Simulation summary

According to RPBE, a single Co adatom on Rh(100) (remark: the same calculation in r2SCAN+rVV10 missed its lab check on metal adatoms) has an adsorption energy referenced to the isolated gas-phase atom (negative if bound) of -3.758 eV. At the RPBE level, a homoepitaxial Cu adatom on Cu(110) under 3% biaxial tensile strain (remark: the same calculation in r2SCAN+rVV10 missed its lab check on metal adatoms) shows an adsorption energy referenced to the isolated gas-phase atom (negative if bound) of -2.806 eV. At the RPBE level, a single Mo adatom on Ru(0001) with In in a quarter of its top layer (remark: the same calculation in r2SCAN+rVV10 missed its lab check on metal adatoms; the added element's arrangement is assumed) shows an adsorption energy referenced to the isolated gas-phase atom (negative if bound) of -4.686 eV. At the RPBE level, a single Ni adatom on Ta(110) (remark: the same calculation in r2SCAN+rVV10 missed its lab check on metal adatoms) shows an adsorption energy referenced to the isolated gas-phase atom (negative if bound) of -4.561 eV.